DFT results

crystal, space group, case, method, remark, net spin magnetisation per cell [μB]
VRh, #123, "Co_V defect, 1 out of 16", r2SCAN+rVV10, doubtful, 2.448